Simulation summary

Cl⁻ production by DEA to gas-phase WClBr₃ with WBr₃ as the neutral fragment was studied in ωB97M-V//ωB97X-D3(BJ) (remark: not checked against measurements), where its 0 K thermochemical limit for the reaction equals 0.26 eV.
Within B2GP-PLYP-D3(BJ)//ωB97X-D3(BJ), the gas-phase dissociative ionization e⁻ + InH2(tBu) → InH2 + tBu⁺ + 2 e⁻ (remark: not checked against measurements) is found to have a 0 K thermochemical limit for the reaction of 8.95 eV.
Within ωB97M-V//ωB97X-D3(BJ), the gas-phase ion-pair formation e⁻ + IF → I⁺ + F⁻ + e⁻ (remark: not checked against measurements) is found to have a 0 K thermochemical limit for the reaction of 9.64 eV.
the OH⁺ + Be(OH) + 2e⁻ fragmentation channel of gas-phase Be(OH)₂ under electron impact was studied in CCSD(T)//ωB97X-D3(BJ) (remark: not checked against measurements), where its 0 K thermochemical limit for the reaction equals 18.90 eV.
the reaction SiClI₃(g) + e⁻ → SiClI₂⁺(g) + I⁻(g) + e⁻ was studied in r2SCAN-D4//ωB97X-D3(BJ) (remark: not checked against measurements), where its 0 K thermochemical limit for the reaction equals 7.24 eV.
Within ωB97M-V//ωB97X-D3(BJ), the gas-phase dissociative ionization e⁻ + butyrolactone → C4H5O2 (SMILES O=C1[CH]CCO1) + H⁺ + 2 e⁻ (parent molecule: γ-butyrolactone) is found to have a 0 K thermochemical limit for the reaction of 17.46 eV.
the reaction XeF₃(g) + e⁻ → XeF₂⁺(g) + F⁻(g) + e⁻ was studied in PBE0-D3(BJ)//ωB97X-D3(BJ) (remark: not checked against measurements), where its 0 K thermochemical limit for the reaction equals 9.26 eV.
the gas-phase dissociative ionization e⁻ + Mo(NtBu)2H2 → Mo(NtBu)2H⁺ + H + 2 e⁻ was studied in PBE0-D3(BJ)//ωB97X-D3(BJ) (remark: not checked against measurements), where its 0 K thermochemical limit for the reaction equals 9.46 eV.
Within PBE0-D3(BJ)//ωB97X-D3(BJ), the gas-phase EI fragmentation pathway GeH(NH₂)₃ + e⁻ → Ge(NH₂)₃ + H⁺ + 2e⁻ (remark: not checked against measurements) is found to have a 0 K thermochemical limit for the reaction of 16.91 eV.
the reaction SnF(NH₂)₃(g) + e⁻ → SnF(NH₂)₂⁻(g) + NH₂(g) was studied in r2SCAN-D4//ωB97X-D3(BJ) (remark: not checked against measurements), where its 0 K thermochemical limit for the reaction equals 0.39 eV.
Within CCSD(T)//ωB97X-D3(BJ), the gas-phase EI fragmentation InOI + e⁻ → [InO]⁺ (ion–neutral complex) + I + 2e⁻ (remark: not checked against measurements; a large triples correction) is found to have a 0 K thermochemical limit for the reaction of 11.10 eV.
Within ωB97M-V//ωB97X-D3(BJ), the gas-phase dissociative electron attachment e⁻ + InHEt2 → InEt2⁻ + H (remark: not checked against measurements) is found to have a 0 K thermochemical limit for the reaction of 1.75 eV.
Within r2SCAN-D4//ωB97X-D3(BJ), the reaction B(SiCl₃)Cl₂(g) + e⁻ → B(SiCl₃)Cl⁻(g) + Cl(g) (remark: not checked against measurements; a ground state's spin is unsure) is found to have a 0 K thermochemical limit for the reaction of 3.00 eV.
the gas-phase dissociative ionization e⁻ + FeI(CO)2 → Fe(CO)2⁺ + I + 2 e⁻ was studied in r2SCAN-D4//ωB97X-D3(BJ) (remark: not checked against measurements), where its 0 K thermochemical limit for the reaction equals 9.82 eV.
the gas-phase ion-pair process e⁻ + HfCl(OH) → HfCl⁺ + OH⁻ + e⁻ was studied in B2GP-PLYP-D3(BJ)//ωB97X-D3(BJ) (remark: not checked against measurements; the spin-orbit correction may lower a closed shell slightly too much), where its 0 K thermochemical limit for the reaction equals 11.07 eV.
the gas-phase dissociative ionization e⁻ + MnCp → Mn⁺ + Cp + 2 e⁻ was studied in B2GP-PLYP-D3(BJ)//ωB97X-D3(BJ) (remark: not checked against measurements), where its 0 K thermochemical limit for the reaction equals 9.72 eV.
the gas-phase dissociative ionization e⁻ + c-C3F6O → C2F3O (SMILES F[C]1OC1(F)F) + CF3⁺ + 2 e⁻ (parent molecule: hexafluoropropylene oxide) was studied in B2GP-PLYP-D3(BJ)//ωB97X-D3(BJ) (remark: this method's mean absolute error is over its lab check's limit), where its 0 K thermochemical limit for the reaction equals 13.15 eV.
Within PBE0-D3(BJ)//ωB97X-D3(BJ), the gas-phase dissociative ionization e⁻ + Zr(OMe)4(CO) → Zr(OMe)4 + CO⁺ + 2 e⁻ (remark: not checked against measurements) is found to have a 0 K thermochemical limit for the reaction of 14.08 eV.
dissociative ionization of gas-phase CoOCl₂ by electron impact to give CoOCl⁺ + Cl + 2e⁻ was studied in CCSD(T)//ωB97X-D3(BJ) (remark: not checked against measurements; some of this molecule's thresholds have a large triples correction; a ground state's spin is unsure; spin-contaminated), where its 0 K thermochemical limit for the reaction equals 12.79 eV.
the gas-phase dissociative electron attachment e⁻ + SnMe → Sn⁻ + CH3 was studied in PBE0-D3(BJ)//ωB97X-D3(BJ) (remark: not checked against measurements), where its 0 K thermochemical limit for the reaction equals 0.98 eV.
Within CCSD(T)//ωB97X-D3(BJ), the gas-phase EI fragmentation pathway N₂O + e⁻ → N₂ + O⁺ + 2e⁻ (parent molecule: nitrous oxide) is found to have a 0 K thermochemical limit for the reaction of 15.08 eV.
Within ωB97M-V//ωB97X-D3(BJ), the gas-phase ion-pair formation e⁻ + AlCl2(SMe) → AlCl2⁺ + SMe⁻ + e⁻ (remark: not checked against measurements) is found to have a 0 K thermochemical limit for the reaction of 9.76 eV.
fragmentation of a free GeO molecule into Ge⁺ + O⁻ by inelastic electron scattering was studied in B2GP-PLYP-D3(BJ)//ωB97X-D3(BJ) (remark: not checked against measurements), where its 0 K thermochemical limit for the reaction equals 13.14 eV.
the gas-phase ion-pair formation e⁻ + SiH3(NHtBu) → SiH3⁻ + NHtBu⁺ (rearranged) + e⁻ was studied in PBE0-D3(BJ)//ωB97X-D3(BJ) (remark: not checked against measurements), where its 0 K thermochemical limit for the reaction equals 7.54 eV.
the gas-phase dissociative electron attachment e⁻ + Ru(CO)3(thf) → Ru(CO)2(thf)⁻ + CO (thf: tetrahydrofuran) was studied in PBE0-D3(BJ)//ωB97X-D3(BJ) (remark: not checked against measurements), where its 0 K thermochemical limit for the reaction equals 1.14 eV.
the gas-phase dissociative electron attachment e⁻ + TaF4Cl → TaF4 + Cl⁻ was studied in B2GP-PLYP-D3(BJ)//ωB97X-D3(BJ) (remark: not checked against measurements), where its 0 K thermochemical limit for the reaction equals 0.80 eV.
Within B2GP-PLYP-D3(BJ)//ωB97X-D3(BJ), the gas-phase dissociative ionization e⁻ + SnCl3(NSi2H6) → SnCl2(NSi2H6) + Cl⁺ + 2 e⁻ (remark: not checked against measurements) is found to have a 0 K thermochemical limit for the reaction of 16.48 eV.
the gas-phase dissociative ionization e⁻ + ReO2Cl2 → ReOCl2⁺ + O + 2 e⁻ was studied in r2SCAN-D4//ωB97X-D3(BJ) (remark: not checked against measurements; a ground state's spin is unsure), where its 0 K thermochemical limit for the reaction equals 14.90 eV.
the gas-phase dissociative ionization e⁻ + InH3(SMe2) → InH3⁺ (as loosely held pieces) + Me2S + 2 e⁻ was studied in CCSD(T)//ωB97X-D3(BJ) (remark: not checked against measurements), where its 0 K thermochemical limit for the reaction equals 10.27 eV.
the gas-phase ion-pair formation e⁻ + LaCl3(NHMe2) → LaCl2(NHMe2)⁺ + Cl⁻ + e⁻ was studied in ωB97M-V//ωB97X-D3(BJ) (remark: not checked against measurements), where its 0 K thermochemical limit for the reaction equals 7.09 eV.
Within ωB97M-V//ωB97X-D3(BJ), the polar dissociation of an isolated SnF₄(OH₂) molecule to SnF₄⁻ and H₂O⁺ by electron impact (remark: not checked against measurements) is found to have a 0 K thermochemical limit for the reaction of 10.72 eV.
Within B2GP-PLYP-D3(BJ)//ωB97X-D3(BJ), the gas-phase dissociative ionization e⁻ + Te(SiH3)Cl → TeCl + SiH3⁺ + 2 e⁻ (remark: not checked against measurements) is found to have a 0 K thermochemical limit for the reaction of 10.54 eV.